Calculated properties

* InAl3P4 (P-43m), Ta on Al's site, an ordered alloy: DFT-HSE06 nearest-neighbour Ta–P distance, charge state +2 2.40 Å, off-centre displacement of the Ta atom at charge +2 0.01 Å, nearest-neighbour Ta–P distance, charge state +1 2.42 Å, off-centre displacement of the Ta atom at charge +1 0.01 Å, nearest-neighbour Ta–P distance, charge state 0 2.45 Å, off-centre displacement of the Ta atom at charge 0 0.01 Å